Calculated properties

Formula, Space group, System, Functional, Remark, Energy relative to the P-6m2 ordering with 30% unlike pairs [meV/atom]
Ga2TeSe, P-6m2, "ordered, space group P-6m2, 35% unlike pairs", PBE+D3(BJ), -, 0.447
VSeTe, P-3m1, P-3m1 order with 10% unlike pairs, PET-OMat-S (machine-learned potential), doubtful: it includes the strain energy of another functional's geometry, -18.63
NbSeTe, P-3m1, -, PET-OMat-S (machine-learned potential), doubtful: it includes the strain energy of another functional's geometry, -17.58
TaPI, P-6m2, "ordered, space group P-6m2, 5% unlike pairs", PET-MAD-S 1.6 (machine-learned potential), doubtful: it includes the strain energy of another functional's geometry, -95.95
MoSSe, P-6m2, "ordered, space group P-6m2, 5% unlike pairs", GGA-PBEsol, doubtful: it includes the strain energy of another functional's geometry, -1.208
ScTaSbP, P-6m2, P-6m2 order with 5% unlike pairs, RPBE, doubtful: it includes the strain energy of another functional's geometry, 7.099
NbSSe, P-3m1, "ordered, space group P-3m1, 10% unlike pairs", GGA-PBE, doubtful: it includes the strain energy of another functional's geometry, -9.449